Task: estimate the LDA result for Sr₃STe₂ (No. 164).
Answer: atomic volume 31.5 Å³/atom